beta-Si3N4 (space group P63/m), at 7.5 GPa by HSE06@PBE → calculated band gap 5.88 eV [observed: Si3N4 (amorphous) at ambient pressure: band gap 5.0 eV (298 K)]
CuSn₂SbF₈ (space group P4mm) by PET-MAD-S 1.6 (machine-learned potential) (remark: doubtful: it includes the strain energy of another functional's geometry) → E_form -2.10 eV/atom
CuGaSSe (space group Cc), +2.4% (100) biaxial strain, out-of-plane dimension fixed by DFT (PBE) → E_strained − E_unstrained 11.24 meV per atom, ⟨σ∥⟩ (tension positive) 3.455 GPa
gamma-GeTe (space group Pnma) by PET-OMat-S (machine-learned potential) (remark: doubtful: it includes the strain energy of another functional's geometry) → ΔE relative to the B1 phase -2.23 meV per atom
ScGaO3 (space group R32) by SevenNet-l3i5 (machine-learned potential) → mean atomic volume 11.0 Å³ per atom
Ti₂TaVO₈ (space group Pmm2) by rSCAN → density of states N(E) averaged over approximately EF ± 0.4 eV 0.204 states/eV per atom, spin polarisation near the Fermi level 69.92 %, maximum spin magnetic moment on a single atom 1.454 μB
4H-SiC (space group P6₃mc), uniaxial [0001] strain of +1% by GFN1-xTB (tight binding) → harmonic average of the effective mass of holes over crystal directions 1.013 m0, E_strained − E_unstrained 1.478 meV per atom, uniaxial stress σ (positive in tension) 4.195 GPa [observed: unstrained SiC (4H, P63mc): hole mass 1 m_e (300 K)]
PdNi₃SiGe₃ (space group Pm) by DFT (PBE) (remark: doubtful: it includes the strain energy of another functional's geometry) → E_form -0.35 eV/atom
W₂Se₃S, ultrathin sheet, +2% equibiaxial in-plane strain by PW91 (remark: doubtful) → CBM depth below vacuum 3.88 eV
ZnSnN₂ (space group P3m1) by DFT (PBEsol) (remark: without LO-TO splitting) → maximum zone-center phonon frequency (no LO-TO splitting) 622 cm⁻¹
Ga₄AlP₄As (space group Imm2), biaxially strained by +1.6% in the (001) plane by GFN1-xTB (tight binding) → E_strained − E_unstrained 3.427 meV per atom, ⟨σ∥⟩ (tension positive) 1.507 GPa
L11 NiCu by DFT (PBEsol) (remark: doubtful: the average over energy may be far from the value at the Fermi level itself, and can even change the other way) → density of states N(E) averaged over approximately EF ± 0.2 eV 0.904 states/eV per atom
gamma′-Fe₄N by revTPSS (remark: doubtful: it includes the strain energy of another functional's geometry) → E_form 0.01 eV/atom [observed: formation enthalpy -2.5 kcal/mol (298 K)]
BaSrTi₂O₆ (space group I4mm), uniaxial [100] strain of -2% by DFT (PBEsol) → c 8.047 Å, D_calc 5.652 g cm⁻³, average nearest-neighbour interatomic distance 2.066 Å, smallest first-neighbour distance of barium 2.728 Å, longest Ba bond length in the first coordination shell 2.854 Å, mean lateral strain ε_lat 0.684 %
AuCuSb (space group Pmm2) by r2SCAN meta-GGA → density of states N(E) averaged over approximately EF ± 0.2 eV 0.340 states/eV per atom
Lu₄Bi₃P (space group Pm3̄m), keeping the Lu₄Sb₃P lattice by PET-MAD-S 1.6 (machine-learned potential) → longitudinal wave velocity of the polycrystalline aggregate 3.558 km s⁻¹, speed of sound (shear waves, polycrystal) 2.040 km s⁻¹, Debye temperature from elastic wave velocities 228.2 K
Sn2SSe (space group Pmn21) by rev-vdW-DF2 → calculated band gap 0.59 eV
PbSiAs₂ (space group R3m) by PBEsol+D3(BJ) (remark: doubtful) → Fermi velocity averaged over the Fermi surface 4.862 10⁵ m/s
ScTaMn₄ (space group P6̄m2) by PET-OMat-S (machine-learned potential) → Hill shear modulus 45.29 GPa, VRH-averaged elastic modulus E 124.7 GPa, elastic constant C11 234.2 GPa, elastic constant C12 155.5 GPa, elastic constant C13 125.0 GPa, elastic constant C33 236.7 GPa
SnGe₃Se₄ (space group Cm) by HSE06 hybrid DFT (remark: doubtful: the gap is so narrow that the bands may be crossed or inverted) → calculated band gap 0.09 eV
AuInCo₄Se₈ (space group F4̄3m) by DFT (PBEsol) → E_form -0.32 eV/atom
PbHgAsBr (space group R3m) by HSE06 hybrid DFT → calculated band gap 1.57 eV
Pd2SnGe (space group Pmn21), -3% uniaxial strain along [100] by DFT-LDA → density of states N(E) averaged over approximately EF ± 0.2 eV 0.234 states/eV per atom, uniaxial stress σ (positive in tension) -1.598 GPa
TiHfCN (space group P4/mmm) by DFT (PBEsol) → Debye temperature from elastic wave velocities 681.1 K